{"formula": "NaV3O6(SO4)2", "sg": "R32", "xc": "DFT-r2SCAN", "net spin moment [Bohr magnetons per atom]": 0.00}
{"formula": "WLuBa2O6", "sg": "No. 139", "xc": "r²SCAN+U", "net spin moment [Bohr magnetons per atom]": 0.00}
{"formula": "rock salt scandium monocarbide", "sg": "No. 225", "xc": "DFT-PBE", "net spin moment [Bohr magnetons per atom]": 0.00}
{"formula": "MgNiMnO4", "sg": "P4122", "xc": "r²SCAN+U", "net spin moment [Bohr magnetons per atom]": 0.14}
{"formula": "MnNaF4", "sg": "No. 2", "xc": "DFT-PBE", "net spin moment [Bohr magnetons per atom]": 0.67}
{"formula": "lithium borohydride", "sg": "No. 160", "xc": "DFT-r2SCAN", "net spin moment [Bohr magnetons per atom]": 0.00}
{"formula": "MoLaO4Br", "sg": "No. 7", "xc": "DFT-r2SCAN", "net spin moment [Bohr magnetons per atom]": 0.00}
{"formula": "LaNaSe2", "sg": "No. 227", "xc": "DFT-PBE", "net spin moment [Bohr magnetons per atom]": 0.00}
{"formula": "HfMg2Se4", "sg": "No. 65", "xc": "DFT-r2SCAN", "net spin moment [Bohr magnetons per atom]": 0.00}
{"formula": "bismuth orthosilicate", "sg": "No. 215", "xc": "DFT-PBE", "net spin moment [Bohr magnetons per atom]": 0.00}
{"formula": "ThMnSiC", "sg": "P4/nmm", "xc": "DFT-r2SCAN", "net spin moment [Bohr magnetons per atom]": 0.00}
{"formula": "BiCeNa3O5", "sg": "No. 12", "xc": "DFT-r2SCAN", "net spin moment [Bohr magnetons per atom]": 0.00}
{"formula": "CoScB2", "sg": "No. 62", "xc": "DFT-r2SCAN", "net spin moment [Bohr magnetons per atom]": 0.00}
{"formula": "tin(IV) fluoride", "sg": "No. 139", "xc": "r²SCAN+rVV10", "net spin moment [Bohr magnetons per atom]": 0.00}
{"formula": "AgPt2Si", "sg": "No. 63", "xc": "DFT-r2SCAN", "net spin moment [Bohr magnetons per atom]": 0.00}
{"formula": "Cs2TeI6", "sg": "P-3m1", "xc": "r²SCAN+rVV10", "net spin moment [Bohr magnetons per atom]": 0.00}